Compound & Space group & Theory & Calculated band gap [eV] \\
\hline
RbSn2AsBr2 & P-6m2 & r2SCAN & 0.00 \\